{"compound": "LaScNi2Sn2", "space_group": "P-3m1, no. 164", "system": "at 1 GPa", "method": "DFT (r2SCAN)", "volumetric strain [%]": -1.084}
{"compound": "Al3P2As", "space_group": "I-4m2, no. 119", "system": "at 3 GPa", "method": "DFT (r2SCAN)", "volumetric strain [%]": -3.208}
{"compound": "HfRu2B2", "space_group": "I4/mmm, no. 139", "system": "at 12 GPa", "method": "DFT (r2SCAN)", "volumetric strain [%]": -4.162}
{"compound": "MnCo2Pd", "space_group": "P4mm, no. 99", "system": "at 6 GPa", "method": "DFT (r2SCAN)", "volumetric strain [%]": -3.447}
{"compound": "ScAlN2", "space_group": "P-4m2", "system": "at 1.5 GPa", "method": "DFT-PBEsol", "volumetric strain [%]": -0.865}
{"compound": "Ca2Au2PSb", "space_group": "P3m1", "system": "at 1 GPa", "method": "DFT (r2SCAN)", "volumetric strain [%]": -1.788}
{"compound": "Ca2LaNbO6", "space_group": "R3, no. 146", "system": "at 4 GPa", "method": "DFT (r2SCAN)", "volumetric strain [%]": -3.110}
{"compound": "NaMgAsO4", "space_group": "I-4", "system": "at 20 GPa", "method": "DFT (r2SCAN)", "volumetric strain [%]": -25.89}
{"compound": "AuSnSb", "space_group": "P3m1, no. 156", "system": "at 1.5 GPa", "method": "DFT (r2SCAN)", "volumetric strain [%]": -2.213}
{"compound": "CuPt-type In0.5Al0.5P", "system": "at 3 GPa", "method": "DFT (r2SCAN)", "volumetric strain [%]": -3.486}
{"compound": "caesium hexachloroniobate(V)", "space_group": "R-3, no. 148", "system": "at 4 GPa", "method": "hybrid DFT (HSE06)", "remark": "doubtful: two programs disagree under PBEsol", "volumetric strain [%]": -22.55}
{"compound": "ordered CdSe0.5Te0.5", "space_group": "I-42d, no. 122", "system": "at 2 GPa", "method": "hybrid DFT (HSE06)", "volumetric strain [%]": -4.008}